Computed values

| compound | space group | case | theory | remark | result |
|---|---|---|---|---|---|
| ZrPdCu | I4mm, #107 | - | WC | - | electronic density of states near the Fermi level (within about 0.2 eV) 0.506 states/eV per atom; average Fermi velocity 4.184 10⁵ m/s |
| Sc2InO | R-3m | - | HISS | - | electronic density of states near the Fermi level (within about 0.2 eV) 0.237 states/eV per atom; average Fermi velocity 6.272 10⁵ m/s |
| Sc2In2C | R-3m, #166 | - | GGA-PBEsol | - | electronic density of states near the Fermi level (within about 0.2 eV) 0.579 states/eV per atom; orientationally averaged unscreened plasma frequency 4.415 eV; basal-plane Drude plasma energy ħω_p 5.234 eV; free-carrier plasma energy in the c direction 1.920 eV; orientation-averaged ρλ product 14.99 10⁻¹⁶ Ω m²; basal-plane ρλ 11.34 10⁻¹⁶ Ω m² |
| V2B3 | Cmcm, #63 | +3% axial strain along [100] at fixed cross-section | HSE06 hybrid DFT | - | electronic density of states near the Fermi level (within about 0.2 eV) 0.311 states/eV per atom; total energy per atom referenced to zero strain 12.26 meV per atom; axial stress under uniaxial loading (tensile positive) 15.67 GPa |
| ZrSn2Se4Te2 | P3m1 | +0.75% biaxial strain in the (0001) plane | r²SCAN+D3(BJ) | - | electronic density of states near the Fermi level (within about 0.2 eV) 0.117 states/eV per atom; total energy per atom referenced to zero strain 0.943 meV per atom; average in-plane normal stress (+ tensile, − compressive) 0.718 GPa |
| WRuNi2 | I-4m2 | - | HSE12s | - | electronic density of states near the Fermi level (within about 0.2 eV) 0.481 states/eV per atom; average Fermi velocity 4.976 10⁵ m/s |
| Zr4B2TeSe | P-6m2, #187 | in the Zr4C2TeSe lattice | AM05 | - | electronic density of states near the Fermi level (within about 0.2 eV) 0.514 states/eV per atom |
| 3R-TaS2 | R3m | -2% biaxial strain in the (0001) plane | optB88-vdW | - | electronic density of states near the Fermi level (within about 0.2 eV) 0.770 states/eV per atom; average Fermi velocity 2.620 10⁵ m/s; total energy per atom referenced to zero strain 13.71 meV per atom; average in-plane normal stress (+ tensile, − compressive) -5.546 GPa |
| ZrTi2Se6 | R-3, #148 | (0001)-plane biaxial strain: +4.5%, cell clamped out of plane | optB86b-vdW | - | electronic density of states near the Fermi level (within about 0.2 eV) 0.333 states/eV per atom |
| CaNb2Ir2 | I4/mmm, #139 | - | GGA-PBEsol | - | electronic density of states near the Fermi level (within about 0.2 eV) 0.526 states/eV per atom; Hill shear modulus 53.62 GPa; modulus of elasticity (Hill average) 144.7 GPa; elastic constant C11 242.4 GPa; elastic constant C12 127.2 GPa; elastic constant C13 120.3 GPa |
| CuTiSn | P63mc, #186 | - | GGA-PBEsol | - | electronic density of states near the Fermi level (within about 0.2 eV) 0.534 states/eV per atom |
| NaSe2F2 | C2/m, #12 | - | GGA-PBEsol | - | electronic density of states near the Fermi level (within about 0.2 eV) 0.085 states/eV per atom; Hill shear modulus 12.91 GPa; modulus of elasticity (Hill average) 33.01 GPa; Poisson's ratio (Voigt–Reuss–Hill average) 0.279; longitudinal sound velocity vl (polycrystalline) 3.255 km s⁻¹; speed of sound (shear waves, polycrystal) 1.803 km s⁻¹ |
| In3GaPSb3 | R3m, #160 | - | HSE06 hybrid DFT | - | electronic density of states near the Fermi level (within about 0.2 eV) 0.021 states/eV per atom |
| Hf3S3Se2Te | P3m1, #156 | - | optB88-vdW | - | electronic density of states near the Fermi level (within about 0.2 eV) 0.190 states/eV per atom |
| Ta5Mo | P4/mmm, #123 | - | r²SCAN+rVV10 | - | electronic density of states near the Fermi level (within about 0.2 eV) 1.066 states/eV per atom |
| Ca3Hg2Ga | P4/mmm, #123 | - | mBEEF | - | electronic density of states near the Fermi level (within about 0.2 eV) 0.467 states/eV per atom |
| barium pernitride | C2/c, #15 | - | r²SCAN+rVV10 | - | electronic density of states near the Fermi level (within about 0.2 eV) 0.470 states/eV per atom |
| Ca2PtSn | P4/mmm, #123 | - | HSE06 hybrid DFT | doubtful | electronic density of states near the Fermi level (within about 0.2 eV) 0.298 states/eV per atom; average Fermi velocity 7.768 10⁵ m/s |
| TiZr2Si2 | P4/mbm, #127 | - | WC | - | electronic density of states near the Fermi level (within about 0.2 eV) 1.012 states/eV per atom |
| ZrTiSi2 | Pmc21, #26 | - | r²SCAN+rVV10 | - | electronic density of states near the Fermi level (within about 0.2 eV) 0.276 states/eV per atom; structural energy difference relative to the Pmn21 form 22.88 meV per atom |
| LaGa3Al | I4mm, #107 | - | r2SCAN meta-GGA | - | electronic density of states near the Fermi level (within about 0.2 eV) 0.331 states/eV per atom |
| PdAuCu | I4mm, #107 | - | HSE06 hybrid DFT | - | electronic density of states near the Fermi level (within about 0.2 eV) 0.220 states/eV per atom; average Fermi velocity 11.37 10⁵ m/s |
| L21 ScCu2In | - | -2% (001) biaxial strain | r2SCAN meta-GGA | - | electronic density of states near the Fermi level (within about 0.2 eV) 0.345 states/eV per atom; average Fermi velocity 6.143 10⁵ m/s; total energy per atom referenced to zero strain 5.513 meV per atom; average in-plane normal stress (+ tensile, − compressive) -2.572 GPa |
| ZrNiCuAl | P-6m2 | - | r2SCAN meta-GGA | - | electronic density of states near the Fermi level (within about 0.2 eV) 0.580 states/eV per atom |